Calculated properties

## Li3 P1 S1 Se3 (Cm)
evGW@r²SCAN results
calculated smallest direct gap: 4.353 eV